Task: estimate the SOGGA result for Ca$_{4}$TeO$_{3}$ (#221) (remark: doubtful: the cell and its end members may not have kept one structure).
Answer: enthalpy of mixing ΔH$_{mix}$ from the Fm$\bar{3}$m end members CaO and CaTe 681.7 meV per atom

Q: What does LAK give for Ca$_{4}$Te$_{3}$O (#221) (remark: doubtful: it includes the strain energy of another functional's geometry)?
A: The enthalpy of mixing ΔH$_{mix}$ from the Fm$\bar{3}$m end members CaO and CaTe is 446.8 meV per atom.